Calculated properties

With RPBE//r²SCAN+rVV10, we obtain for the reaction Ge2H6(g) → GeH3* + GeH3* (dissociative adsorption) at two neighbouring top atoms (bare Si and bare Si) on otherwise H-covered Si(111) (1.15 nm² cell) (remark: not checked against measurements) an adsorption energy before reaction (negative if bound) of 0.00 eV and an energy of the product relative to the separated reactants of -2.03 eV. With hybrid DFT (HSE06), we obtain for a vacancy–H defect pair ($\mathrm{V_{Si}}$–$\mathrm{H_{i}}$) in zinc-blende SiGe [F$\bar{4}$3m, #216] (ordered alloy, lowest-energy configuration for each charge state) (remark: the spin is unsure; not checked against measurements) a trap level E$_{t}$ − E$_{v}$ (-/0) of 0.46 eV, a rate of change with pressure of E$_{T}$ − E$_{V}$ for the (0/-1) level of 1 meV/GPa and a pressure coefficient of E$_{C}$ − ε(0/-1) of -18 meV/GPa. Calculations on an O interstitial ($\mathrm{O_{i}}$) in hexagonal lanthanum oxide [P$\bar{3}$m1, #164] (charge +1, spin 1/2, about Ci symmetry, nucleus: La with 7 O at 2.29 to 2.73 Å, 2.58 Å from the atom with the most spin, mean of 2 alike) with PBEsol on HSE06 geometries (remark: this charge is never the stable one) yield a net unpaired spin inside the atomic Voronoi polyhedron of -0.001 electrons. Calculations on monoclinic (P21/c) ZrO2 with Ge on 25% of the cation sites (stress-free, one quasi-random Zr24Ge8O64 cell) with r²SCAN+rVV10 (remark: not checked against measurements; the monoclinic phase is strongly distorted) yield a calculated E$_{g}$ (counting any defect levels) of 3.91 eV. Calculations on an In atom (bonded to 5 O; 3.81 Å from the defect) at an O vacancy (charge +2; the missing O was bonded to 4 In; nearest metals In at 2.0 Å, In at 2.2 Å, In at 2.5 Å, Ga at 3.2 Å and In at 3.5 Å) in amorphous In-Ga mixed oxide with a molar In-to-Ga ratio of 1:2 with DFT (r2SCAN) (remark: such values missed their lab check, which had only other elements; a learned potential made the glass; includes a lasting rearrangement of the glass; the sign means little, as η is near 1) yield a ¹¹⁵In quadrupole coupling C_Q (eQV_zz/h) of 202 MHz and a quadrupolar asymmetry parameter η$_{Q}$ of 0.93. With RPBE//r²SCAN+rVV10, we obtain for the etch step COF2(g) → COF (on 1 O and 1 Zn) + F (on 2 Zn) (COF2 breaking its C-F bond) on clean w-ZnO(10$\bar{1}$0) (1.34 nm² supercell) (remark: not checked against measurements; the path starts from an adduct; the saddle covers only a later part of the step; the saddle covers only part of the step) a reverse barrier height of 1.34 eV. Calculations on an O atom (bonded to 1 In, 1 Ga and 1 Zn; 2.99 Å from the defect) at interstitial H (charge +1; as a hydroxyl; nearest metals Zn at 2.5 Å, Zn at 2.6 Å, Zn at 2.6 Å, Zn at 2.9 Å and Zn at 3.0 Å) in amorphous In-Ga-Zn oxide (In:Ga:Zn = 1:1:2) with HSE06 on r²SCAN geometries (remark: such values missed their lab check; a learned potential made the glass; includes a lasting rearrangement of the glass) yield a ¹⁷O C_Q of 5.45 MHz. Calculations on gaseous Nb(SiH3)Cl4 (name: tetrachloro(silyl)niobium) with binary-encounter-Bethe (BEB) theory on Hartree-Fock orbitals with an ωB97M-V threshold (remark: not checked against measurements; Hartree-Fock's electronic state may differ from DFT's) yield an electron-impact ionization rate constant (Maxwellian EEDF, T$_{e}$ = 2 eV) of 3.4e-16 m³/s, an electron-impact ionization rate constant (Maxwellian EEDF, T$_{e}$ = 3 eV) of 3.3e-15 m³/s, an electron-impact ionization rate constant (Maxwellian EEDF, T$_{e}$ = 5 eV) of 2.4e-14 m³/s and an electron-impact ionization rate constant (Maxwellian EEDF, T$_{e}$ = 10 eV) of 1.3e-13 m³/s.